Simulation summary

Formula	Space group	System	Functional	Remark	Electron effective mass [m_e]
monoclinic Si2H2Cl4	#14	+1.5% strain along the [001] axis, no transverse cell relaxation	r2SCAN+rVV10	doubtful	1.83
tetragonal Hf3ZrO8 (hafnium zirconium oxide)	#121	-2% (001) biaxial strain	DFT (PBEsol)	-	0.96
H3GaNF3	Aem2	-	WC	-	0.56
trigonal CdBe2ZnS4 (cadmium beryllium zinc sulfide)	#156	-	HSE06 hybrid DFT	-	0.31
tetragonal Cu2Bi2O2SSe	#99	-	TASK	-	0.34
PbGeSi4N8	I-4	+4.5% shear strain between [100] and [001]	mBJ	-	0.46
orthorhombic ScPO4	#63	-	HSE06 hybrid DFT	-	1.22
rhombohedral NaCdI3 (sodium cadmium iodide)	#148	-2% (0001) biaxial strain	PBEsol+D3(BJ)	-	0.26
monoclinic CaTa2O6 (calcium tantalum oxide)	#12	-	DFT (PBEsol)	-	1.19
triclinic Sc2GeSe4	#2	-	r2SCAN meta-GGA	-	0.66
monoclinic C12H16CdN2O8	#12	at a pressure of 1.5 GPa	r2SCAN+D3(BJ)	-	1.92
La2CrAlO6	P4/mmm	-	DFT (PBEsol)	not the ground state	0.63